Computed values

According to rev-vdW-DF2, the reaction RuCl4* → RuCl3* + Cl* on Ru/Si-terminated CsCl-type RuSi(110) precovered with 6.2 Cl per nm² (0.97 nm² cell) (remark: this method missed its lab check on clean surfaces' barriers; the saddle has no imaginary mode on a rigid slab; the surface itself rearranges; the layer rearranges into a higher form than its reference, and a lower one may exist; the search may have missed a lower arrangement of the layer; any barrier to entering the layer is left out) has a transition-state level on the energy profile, with the gas-phase reactant as zero of -2.03 eV.
According to RPBE//rev-vdW-DF2, the reaction MoI4* → MoI3* + I* on Mo(110) precovered with 10.7 NH per nm² (1.12 nm² cell) (remark: the barrier may be far too high, as the path may not begin at the reactant's lowest pose; the layer rearranges into a higher form than its reference, and a lower one may exist) has a transition-state level on the energy profile, with the gas-phase reactant as zero of -0.01 eV.